When the (010) surface of LiZrNbCu (space group Pmm2) (6.5 Å film) is calculated with GGA-PBE, the theoretical band gap is 0.00 eV.

We ran HSE on MgCd3O4 (010) (space group Amm2, orthorhombic) (4.3 Å slab) and found that its theoretical band gap is 0.00 eV.

In the lab, bulk Al2O3 (θ, C2/m) shows a band gap of 7.4 eV. We ran HSEsol on theta-Al2O3 (100) (space group C2/m, monoclinic) (17.4 Å slab) and found that its theoretical band gap is 5.95 eV.

When CuAu-ordered AlGaN2 is calculated with GW (G0W0 from PBE), the theoretical band gap is 4.32 eV.